{"compound": "TlZr2AsS2", "space_group": "R-3m, rhombohedral", "method": "r2SCAN", "volume per atom [Å³/atom]": 25}
{"compound": "Rb2Cu3O4", "space_group": "R-3m, rhombohedral", "method": "r2SCAN+U+rVV10", "formation energy per atom [eV/atom]": -1.0}
{"compound": "Ba2AgBiO6", "space_group": "Fm-3m, cubic", "method": "r2SCAN", "formation energy per atom [eV/atom]": -1.6}
{"compound": "Ba3PO2N2F", "space_group": "C2/c, monoclinic", "method": "r2SCAN", "volume per atom [Å³/atom]": 17}
{"compound": "cubic PrH2", "system": "non-spin-polarized", "experiment": "PrH2 (Fm-3m): density 5.65 g/cm³", "method": "r2SCAN+rVV10", "crystallographic density D_x [g/cm3]": 5.58, "electronic DOS g(E_F) [per eV per atom]": 0.256}
{"compound": "Co3Bi2S2", "space_group": "I213", "system": "(110) surface", "method": "r2SCAN", "adsorption energy of the undissociated CO2 molecule with the r²SCAN meta-GGA [eV]": -0.46}
{"compound": "Ba2SrH6", "space_group": "P-62m, hexagonal", "method": "r2SCAN", "crystallographic density D_x [g/cm3]": 4.02, "energy relative to the most stable decomposition products [meV atom⁻¹]": 5, "cohesive energy (E_coh) [eV/atom]": 2.85}
{"compound": "Ta2NiRu", "space_group": "Cmcm, orthorhombic", "method": "r2SCAN", "remark": "the magnetic order is undecided", "largest atom-resolved magnetic moment [Bohr magnetons]": 0.13, "μ_0M_s [T]": 0.04, "modulus of the electron spin polarization P(E_F) [%]": 22, "energy advantage of parallel spin alignment over the best alternative arrangement [meV per magnetic atom]": 1}
{"compound": "Mn2FeN3(10-11)", "space_group": "P6_3/mmc, hexagonal", "method": "r2SCAN", "specific surface energy [J/m^2]": 1.4}
{"compound": "ScGeAsO6", "space_group": "P312, trigonal", "method": "r2SCAN+rVV10", "modulus of rigidity (G) [GPa]": 112, "Young's modulus (Y) [GPa]": 283}
{"compound": "SrCd2As2", "space_group": "Pnma, orthorhombic", "method": "r2SCAN+rVV10", "volume per atom [Å³/atom]": 26}
{"compound": "downeyite (SeO2)", "experiment": "formation enthalpy -225.4 kJ/mol, or -0.7787 eV/atom (298 K)", "method": "r2SCAN", "formation energy per atom [eV/atom]": -0.7}
{"compound": "HgIr2Se4", "space_group": "P21/m", "method": "r2SCAN", "magnetic moment per atom [μB per atom]": 0.0}
{"compound": "Ca6Zn15Sb14", "space_group": "P3, trigonal", "system": "non-spin-polarized", "method": "HSEsol", "formation energy per atom [eV/atom]": -0.5}
{"compound": "Li2Si6O13", "space_group": "P21/c", "method": "r2SCAN", "magnetic moment per atom [μB per atom]": 0.0}
{"compound": "Mg2InIrTeO8", "space_group": "C2, monoclinic", "method": "r2SCAN", "volume per atom [Å³/atom]": 12}
{"compound": "GeIrSe", "space_group": "P2_1/c, monoclinic", "method": "r2SCAN", "modulus of rigidity (G) [GPa]": 90, "Young's modulus (Y) [GPa]": 224}
{"compound": "Li3ScI6", "space_group": "P31m, trigonal", "method": "r2SCAN", "formation energy per atom [eV/atom]": -1.3}
{"compound": "Ni10Ir5OsTe32", "space_group": "C2, monoclinic", "method": "r2SCAN", "modulus of rigidity (G) [GPa]": 20, "Young's modulus (Y) [GPa]": 52}
{"compound": "Cs2RbLuH6", "space_group": "I4/m, tetragonal", "method": "r2SCAN", "formation energy per atom [eV/atom]": -0.4}
{"compound": "Hf2GeN4", "space_group": "Fd-3m, cubic", "method": "r2SCAN", "magnetic moment per atom [μB per atom]": 0.0}
{"compound": "Cs2SrCaBr6(100)", "space_group": "P2_1/c, monoclinic", "method": "r2SCAN", "specific surface energy [J/m^2]": 0.2}
{"compound": "Li2SnBr6", "space_group": "P4_2/mnm, tetragonal", "method": "r2SCAN", "magnetic moment per atom [μB per atom]": 0.0}
{"compound": "SrPbGaTaO6", "space_group": "R3, rhombohedral", "system": "Na_Sr defect", "method": "the study of a defect (r2SCAN, against HSE06's band edges)", "defect formation enthalpy at mid-gap E_F under the growth conditions most favourable to the defect [eV]": -0.20}